La4YON4 in I4/m, tetragonal | r²SCAN+rVV10 | formation energy: -2.00 eV/atom
MgNiIn4Al4F30 in P-1, triclinic, non-spin-polarized | r²SCAN+rVV10 | formation energy: -3.20 eV/atom
double perovskite tricalcium tungstate | r2SCAN meta-GGA | formation energy: -3.07 eV/atom; vs measured: formation enthalpy = -2930.5 kJ/mol (298 K)
ZnGeBr6 in C2/c, monoclinic | r2SCAN meta-GGA | formation energy: -0.81 eV/atom
tetragonal Ba2YCu3O6 in P4/mmm | r²SCAN+U | formation energy: -2.19 eV/atom
KMnSe2 in I-4m2, tetragonal | r2SCAN meta-GGA | formation energy: -0.98 eV/atom
ordered Rb0.5Li0.5CaI3 in P-1, triclinic | r²SCAN+rVV10 | formation energy: -1.70 eV/atom
Eu6Cu22Cd in Fm-3m | r2SCAN meta-GGA | formation energy: -0.09 eV/atom
Sc8InSe6S6 in Pm, monoclinic | r2SCAN meta-GGA | formation energy: -1.95 eV/atom
Fe3AlSi2 in P4/mmm, tetragonal | r2SCAN meta-GGA | formation energy: -0.27 eV/atom
chalcopyrite magnesium germanium arsenide | HSE06 hybrid DFT | formation energy: -0.34 eV/atom
La3Si in Cmcm, orthorhombic | r2SCAN meta-GGA | formation energy: -0.36 eV/atom
LiMgNiO3 in Cm, monoclinic | r²SCAN+U | formation energy: -1.99 eV/atom
BiMgSbO6 in P42nm, tetragonal | r2SCAN meta-GGA | formation energy: -1.67 eV/atom
ordered Ba2.5Sr0.5MgSi2O8 in P2, monoclinic | r2SCAN meta-GGA | formation energy: -3.23 eV/atom
MgAl28O42 in P3, trigonal | r2SCAN meta-GGA | formation energy: -3.23 eV/atom